Crystal	Space group	Case	Functional	Remark	Result
Ta	Im-3m	vacancy-mediated migration of Y, on Ta's site, paired with a vacancy of Ta	r2SCAN	-	Bader charge of Y (at the transition state) 1.24 e; magnetic moment of Y (at the transition state) 0 μB; relaxation volume (at the transition state) 1.0 Å³; shortest Y-Ta distance (at the transition state) 2.91 Å
m-ZrO2	-	Hf-for-Zr substitution next to an Y-for-Zr substitution (HfZr–YZr), charge -1, atom: Y with 7 O at 2.17 to 2.35 Å, part of the defect	r2SCAN	-	Bader charge of Y (ground state) 2.23 e
Ru2Al3	I4/mmm	Y-for-Al substitution (YAl), the lowest of the inequivalent sites	r2SCAN	-	Bader charge of Y 1.49 e; magnetic moment of Y 0 μB; relaxation volume 13.3 Å³; shortest Y-Ru distance 2.75 Å; shortest Y-Al distance 2.87 Å
an extra Y atom in amorphous Zr2Al2O7	-	charge +3, mean over cells	r2SCAN	a learned potential made the glass	Bader charge of Y (at the start of migration) 2.27 e; net spin moment (at the start of migration) 0.0 μB; distance from Y to its nearest atom (at the start of migration) 2.17 Å; strain energy of the glass (at the start of migration) 6.17 eV
added Y atom in a-Ti47N33O20	-	relaxed from the largest voids, mean over sites	r2SCAN	a learned potential made the glass	Bader charge of Y (at rest) 2.03 e; Bader volume of Y (at rest) 12.7 Å³; magnetic moment of Y (at rest) 0 μB; distance from Y to its nearest atom (at rest) 2.19 Å